{"compound": "Ba2ZnN2", "space_group": "I4/mmm", "system": "(101) surface, ending in Ba over N", "method": "DFT (r2SCAN)", "remark": "The ionisation energy lies outside the usual range, so it may be wrong", "surface energy [J/m2]": 0.62}
{"compound": "ordered InSb0.75As0.25", "space_group": "P-43m", "system": "(100) face, terminated by a half-occupied layer of SbAs, with 2 In beneath", "method": "r2SCAN+rVV10", "surface energy [J/m2]": 0.73}
{"compound": "Nb2O2F3", "space_group": "C2/c", "system": "(100) face, terminated by a half-occupied layer of F, with F and Nb beneath", "method": "DFT (r2SCAN)", "surface energy [J/m2]": 0.73}
{"compound": "PtSnTe", "space_group": "P213", "system": "(210) surface, ending in Sn over Pt", "method": "DFT (r2SCAN)", "surface energy [J/m2]": 0.90}